trigonal BaAlSnH [P3m1, #156] by DFT (LDA) -> ΔEf -0.68 eV atom⁻¹
monoclinic RhCuTe₄ [P2/m, #10] by MS-B86bl (remark: doubtful: it includes the strain energy of another functional's geometry) -> ΔEf -0.26 eV atom⁻¹